Within PBEsol, a (001) slab of Zr3NbN3 in Cmcm (slab thickness = 11.5 Å) is found to have a work function of 3.00 eV.
A (311)-oriented slab of NiSi2 (film thickness ~15 Å) was studied in r2SCAN, where its work function equals 4.98 eV.